First-principles data

We ran HSE06 hybrid DFT on SnRb2O3 [Cmcm] and found that its total magnetic moment per atom is 0.00 Bohr magnetons per atom.
We ran HSE06+D3 on In2GeTe [I-42d] and found that its total magnetic moment per atom is 0.00 Bohr magnetons per atom.
When Hf2B3 [Cmcm] is calculated with DFT-LDA, the total magnetic moment per atom is 0.00 Bohr magnetons per atom.
We ran vdW-DF3-opt2 on Bi2Sb2S3 [R-3m] and found that its total magnetic moment per atom is 0.00 Bohr magnetons per atom.
When Mn2LaBa3O8 [Amm2] is calculated with r2SCAN meta-GGA (remark: the magnetic order is undecided), the total magnetic moment per atom is 0.50 Bohr magnetons per atom.
When Mg2SeS [R-3m] is calculated with r2SCAN meta-GGA, the total magnetic moment per atom is 0.00 Bohr magnetons per atom.
When Cr47C48S [P-62m] is calculated with DFT (PBEsol), the total magnetic moment per atom is 0.00 Bohr magnetons per atom.
When AlRhGd [Pnma] is calculated with r2SCAN meta-GGA (remark: the magnetic order is undecided), the total magnetic moment per atom is 0.00 Bohr magnetons per atom.
We ran r2SCAN meta-GGA on NbHfC2 [P4/mmm] and found that its total magnetic moment per atom is 0.00 Bohr magnetons per atom.
When Au2Mg5Sr [Immm] is calculated with r2SCAN meta-GGA, the total magnetic moment per atom is 0.00 Bohr magnetons per atom.
We ran HSE06 hybrid DFT on Zn4SeS3 [R3m] and found that its total magnetic moment per atom is 0.00 Bohr magnetons per atom.
When La2SbCl2 [P-3m1] is calculated with r2SCAN+rVV10, the total magnetic moment per atom is 0.00 Bohr magnetons per atom.
When Au3BaLi2 [P6/mmm] is calculated with r2SCAN+rVV10, the total magnetic moment per atom is 0.00 Bohr magnetons per atom.
When Na2MgGeO4 [Pc] is calculated with HSE06 hybrid DFT, the total magnetic moment per atom is 0.00 Bohr magnetons per atom.
When Sr8Ca15YSb16 [Cm] is calculated with HSEsol, the total magnetic moment per atom is 0.00 Bohr magnetons per atom.
We ran r2SCAN meta-GGA on B2 BePd and found that its total magnetic moment per atom is 0.00 Bohr magnetons per atom.